First-principles data

orthorhombic Cr2I2OS (Pmm2, orthorhombic), P = 1 GPa / DFT-LDA / net magnetization 1.00 Bohr magnetons per atom